First-principles data

Calculations on cobalt at an interstitial site paired with substitutional boron in Si (charge 0, spin 1, about C3v symmetry, nucleus: Si with 1 B at 2.09 Å and 3 Si at 2.39 Å, 4.26 Å from the atom with the most spin) with r2SCAN on HSE06 geometries (remark: the isotropic part lacks core polarization) yield a ²⁹Si Fermi contact term of 4.37 MHz and an axial component b of the ²⁹Si hyperfine tensor (A∥ = a + 2b) of -0.21 MHz.
Calculations on a nitrogen-on-silicon antisite in β-Si3N4 (charge +2, spin 1/2, about Cs symmetry, nucleus: Si with 4 N at 1.73 to 1.76 Å, 3.34 Å from the atom with the most spin, mean of 2 alike) with hybrid DFT (HSE06) (remark: the isotropic part lacks core polarization) yield a ²⁹Si Fermi contact term of 2.38 MHz and an axial component b of the ²⁹Si hyperfine tensor (A∥ = a + 2b) of -0.51 MHz.
Calculations on B on Si's site next to interstitial H in alpha-quartz SiO2 in P3221 (charge +1, spin 1/2, about C1 symmetry, nucleus: Si with 4 O at 1.60 to 1.65 Å, 3.39 Å from the atom with the most spin) with PBEsol on HSE06 geometries (remark: HSE06, which gave the structure, may spread the hole too far; the isotropic part lacks core polarization) yield a ²⁹Si Fermi contact term of 9.27 MHz and an axial component b of the ²⁹Si hyperfine tensor (A∥ = a + 2b) of -0.52 MHz.
Calculations on oxygen at an interstitial site in 4H-SiC (4H polytype, charge +1, spin 1/2, about Cs symmetry, nucleus: Si with 1 O at 1.76 Å and 3 C at 1.83 to 1.86 Å, 2.55 Å from the atom with the most spin, mean of 2 alike) with hybrid DFT (HSE06) (remark: the isotropic part lacks core polarization) yield a ²⁹Si Fermi contact term of -22.5 MHz and an axial component b of the ²⁹Si hyperfine tensor (A∥ = a + 2b) of -1.75 MHz.
With DD-PBE0 on HSE06 geometries, we obtain for an iron-on-silicon substitution in sinoite (Si2N2O) (charge 0, spin 2, about C1 symmetry, nucleus: Si with 1 O at 1.62 Å and 3 N at 1.70 to 1.73 Å, 3.11 Å from the atom with the most spin) (remark: the isotropic part lacks core polarization) a ²⁹Si Fermi contact term of -4.45 MHz and an axial component b of the ²⁹Si hyperfine tensor (A∥ = a + 2b) of -0.71 MHz.
With hybrid DFT (HSE06), we obtain for interstitial Si in zinc-blende SiGe in F-43m (an ordered alloy, charge +1, spin 1/2, about C1 symmetry, nucleus: Si with 4 Si at 2.34 to 2.41 Å and 1 Ge at 2.74 Å, part of the defect, 2.41 Å from the atom with the most spin) (remark: this charge is never the stable one; sensitive to the k-mesh; the isotropic part lacks core polarization) a ²⁹Si Fermi contact term of 6.57 MHz and an axial component b of the ²⁹Si hyperfine tensor (A∥ = a + 2b) of 1.78 MHz.
With DD-PBE0 on HSE06 geometries, we obtain for Si on Al's site next to a vacancy of O in alpha-Al2O3 in R-3c (charge -2, spin 1/2, about C1 symmetry, nucleus: Si with 1 O at 1.90 Å, part of the defect and with the most spin) (remark: the isotropic part lacks core polarization) a ²⁹Si Fermi contact term of -781 MHz and an axial component b of the ²⁹Si hyperfine tensor (A∥ = a + 2b) of -74.4 MHz.